r²SCAN on r²SCAN+rVV10 geometries gives intact adsorbed NMe3 on Ru(0001), with a quarter layer of O in hcp hollows (2×2) (coverage 0.99 per nm²) a work function of the adsorbate-covered surface of 4.17 eV. r²SCAN+rVV10 gives GaN (wurtzite), Sc content 41.7% of all cation sites, adjacent basal planes filled in turn by Sc (stress-free, Ga28Sc20N48 cell) a cell length a of 3.307 angstrom and a c-axis lattice parameter of 5.296 angstrom. r²SCAN+rVV10 gives an unsupported (101) nanosheet comprising 2 cationic layers of t-HfO₂ (P42/nmc) (indexed on a 3.6 × 3.6 × 5.2 Å cell, bare) (remark: not checked against measurements) a mean Bader charge of the cations in cation layer 1, counted inward from the surface and averaged over the two faces of 2.67 e. r²SCAN+rVV10 gives the reaction Mo(cht)(CO)3 → Mo(cht)(CO)2* + CO* (Mo(cht)(CO)3 = tricarbonyl(cycloheptatriene)molybdenum) at a full inhibitor layer of butanethiol (bound by BuSH → C4H9S* + ½ H2; 5.9 per nm²) on clean Mo(110) (1.54 nm² cell) (remark: not checked against measurements; the inhibitors move aside, over an unknown barrier; the top may be a constrained point on the way into the layer) a ΔETS (vs. separated reactants) of 5.52 eV and a transition-state destabilization by the inhibitor (positive if raised), inhibited minus uninhibited surface at their respective best sites of 11.12 eV. r²SCAN+rVV10 gives a single Ru adatom on the Cu_0.75Si_0.25 top layer of Cu(111) (remark: functionals disagree on its spin; the added element's arrangement is assumed) a shortest interatomic distance to Cu at the top of the lowest hopping barrier of 2.43 angstrom, a vertical distance above the clean surface's outermost atom at the saddle of the minimum-barrier hop of 1.91 angstrom, a Bader charge at the transition state for the most favourable hop of 0.16 e and an absolute Hirshfeld spin moment of the adatom at the saddle point of the easiest hop of 2.66 μB. ωB97M-V//r²SCAN+rVV10 gives the reaction O-H* + Hf(NMe2)4 → O-Hf(NMe2)3* + HNMe2 (Hf(NMe2)4 = tetrakis(dimethylamido)hafnium) on β-phase Si₃N₄(0001) covered by 6.0 OH and 6.0 NH per nm² (1.50 nm² cell) (remark: not checked against measurements; the slab has a lower form) an E(adsorbed products) − E(separated reactants) of -2.01 eV, a ΔE, separated reactants → separated products of -1.68 eV and a desorption energy E_des of the gas-phase product of 0.33 eV. r²SCAN + T-matrix and Boltzmann transport predicts that Li_Ga in wurtzite GaN (charge -2, no free-carrier scattering, 1e20 defects/cm³, averaged over directions) (remark: this method missed its lab check on dopants that give free carriers; the defect's scattering is probably a little low) has a phonon thermal conductivity at 300 K with mean free paths limited to 20 nm by boundary scattering of 16.3 W/m·K, a phonon thermal conductivity at 300 K with mean free paths limited to 100 nm by boundary scattering of 36.4 W/m·K and a phonon thermal conductivity at 300 K with mean free paths limited to 1000 nm by boundary scattering of 73.5 W/m·K. PBE0-D3(BJ) predicts that the gas-phase reaction SiH3(NEt2) + NH3 → SiH3(NH2) + HNEt2 (remark: not checked against measurements) has a 298 K reaction enthalpy of -2.5 kJ mol⁻¹ and a reaction entropy at 298 K and 1 bar of 16 J/(mol K). DFT (r2SCAN) gives interstitial O in amorphous InGaZnO4 (charge 0, as a peroxide ion, with O bonded to In at 2.15 Å, Ga at 2.20 Å, In at 2.30 Å, and O bonded to Ga at 1.95 Å, Zn at 2.13 Å) (remark: a learned potential made the glass) an O–O bond distance of 1.472 angstrom, a highest harmonic frequency from a partial Hessian of the defect atoms only of 899 1/cm and an average Bader effective charge of the O in question of -0.72 e. rev-vdW-DF2 on r²SCAN+rVV10 geometries predicts that the reaction Si-CH3 + NH3 → Si-NH2 + CH4 of one molecule with one Si-CH3 bond in porous carbon-doped oxide (SiCOH) with a methyl-to-silicon ratio of 2:3 (Si₂₇C₁₈O₄₅H₅₄ supercell) (mean over 3 typical bonds) (remark: barely checked against measurements; the glass is a bond-switching model; probably about 0.2 eV too low, to judge by coupled cluster on molecules) has a transition state energy ETS (referenced to the free gas and pristine glass) of 2.12 eV and a transition-state energy above the molecule's lowest state beside the bond of 2.43 eV. PBE0-D3(BJ) on r²SCAN+rVV10 geometries gives one He atom in a-Al₂O₃ (at one cell's lowest site, centred 2.54 Å from the nearest atom of the undisturbed glass, closest contact He to O 2.58 Å) (remark: not checked against measurements; a learned potential made the glass) a solution energy E_sol (gas-phase reference, negative = bound) of 0.12 eV. ωB97X-D3(BJ) gives gaseous Mn(EtCp)2⁻ (singlet, anion of: bis(ethylcyclopentadienyl)manganese) a zero-point vibrational energy of 7.651 eV. scalar-relativistic r²SCAN predicts that a single gas-phase pair of neutral Ni and Cd atoms (lowest electronic state found, spin-unrestricted) has a number of unpaired electrons (nα − nβ) at r = 1.5 Å of 0.00, a number of unpaired electrons (nα − nβ) at r = 1.6 Å of 0.00, a number of unpaired electrons (nα − nβ) at r = 2 Å of 2, a number of unpaired electrons (nα − nβ) at r = 2.2 Å of 2 and a number of unpaired electrons (nα − nβ) at r = 2.4 Å of 2. PBEsol on HSE06 geometries predicts that Geᵢ in diamond-cubic Ge in Fd3̄m, no. 227 (at the measured lattice, charge +1, spin 1/2, about Cs symmetry, nucleus: Ge with 4 Ge at 2.44 to 2.46 Å, 3.39 Å from the atom with the most spin, mean of 2 alike) (remark: this charge is never the stable one) has a spin-up minus spin-down electron count in the atom's Voronoi cell of 0.017 electrons. DD-r²SCAN gives Fe_Ga in β-Ga₂O₃ (in its lowest form at each charge) (remark: the spin is unsure; the supercell may bias an open shell's anisotropy; not checked against measurements) a dE_f/dε_∥ ((001) biaxial strain, tension positive, charge state +1, EF = E_VBM) of 32 meV/% and a formation energy change per unit tensile strain under [100] uniaxial stress, q = +1, EF at the valence band maximum of 32 meV/%. HSE06 on r²SCAN geometries predicts that an O atom (bonded to 3 In at 2.09 to 2.21 Å) in amorphous In₂O₃ (defect-free, quenched sample 3) (remark: such values missed their lab check; a learned potential made the glass) has a ¹⁷O quadrupolar coupling constant C_Q of 6.71 MHz.